DFT results

RPBE predicts that Σ3 (111)[1-10] symmetric tilt grain boundary in fcc Au (remark: the same calculation in r2SCAN missed its lab check; sensitive to the k-points) has a grain boundary energy of 0.013 J/m². r2SCAN predicts that the Σ19 (532)[-111] symmetric tilt grain boundary in fcc Ir (remark: this method missed its lab check) has a grain boundary energy of 1.565 J/m² and an excess volume per area of 0.29 Å.